| Compound | Space group | Case | Functional | Remark | Result |
|---|---|---|---|---|---|
| Sb3S2 | I4/mmm | - | HSE06 | - | density of states within about 0.2 eV of the Fermi energy 0.399 states/eV per atom |
| CaNiSb2 | P4/nmm | - | BLYP | - | density of states within about 0.2 eV of the Fermi energy 0.503 states/eV per atom |
| 9R copper | - | - | AM05 | - | density of states within about 0.2 eV of the Fermi energy 0.297 states/eV per atom; Fermi-surface average of vF 10.37 10⁵ m/s |
| BaCo2Si | P63/mmc | - | r2SCAN | - | density of states within about 0.2 eV of the Fermi energy 0.351 states/eV per atom; near-EF spin polarization 5.95 %; max. atomic spin moment ms 1.706 Bohr magnetons |
| Ag8Pd | P-3m1 | - | HSEsol | - | density of states within about 0.2 eV of the Fermi energy 0.235 states/eV per atom |
| NaGaBi | C2/m | +2.4% shear deformation between [100] and [010] | HSE06 | - | density of states within about 0.2 eV of the Fermi energy 0.042 states/eV per atom |
| HfRh5Ni2 | I4/mmm | - | r2SCAN | - | density of states within about 0.2 eV of the Fermi energy 1.261 states/eV per atom |
| La4O3 | I4/mmm | - | AM05 | - | density of states within about 0.2 eV of the Fermi energy 0.673 states/eV per atom |
| FeCo2InN | P4/mmm | - | OFR2 | - | density of states within about 0.2 eV of the Fermi energy 0.832 states/eV per atom; near-EF spin polarization -64.50 %; max. atomic spin moment ms 2.077 Bohr magnetons |
| EuSnSeTe | I-4m2 | - | r2SCAN | - | density of states within about 0.2 eV of the Fermi energy 1.321 states/eV per atom; near-EF spin polarization 95.92 %; max. atomic spin moment ms 6.523 Bohr magnetons |
| CoPtPd2Si5 | P3m1 | +3% strain applied along the [0001] axis | HSEsol+SOC | - | density of states within about 0.2 eV of the Fermi energy 0.261 states/eV per atom; σ_uniaxial (tensile > 0) 3.406 GPa |
| CdAg3 | P63/mmc | - | vdW-DF | - | density of states within about 0.2 eV of the Fermi energy 0.248 states/eV per atom |
| ordered Mg0.25Hg0.75S0.5Se0.5 | R3m | at the lattice parameters of MgPb3S2Se2 | PBEsol | - | density of states within about 0.2 eV of the Fermi energy 0.111 states/eV per atom |
| ordered PbMg0.5Zn0.5Se2 | Pmmm | - | r2SCAN+rVV10 | - | density of states within about 0.2 eV of the Fermi energy 0.131 states/eV per atom |
| Pd3Ag2 | P4/mmm | +2% (001) biaxial strain | r2SCAN+SOC | doubtful | density of states within about 0.2 eV of the Fermi energy 0.769 states/eV per atom |
| L1₂-ordered Pt3Ag | - | +0.75% strain applied along the [111] axis | PBEsol | doubtful | density of states within about 0.2 eV of the Fermi energy 0.918 states/eV per atom |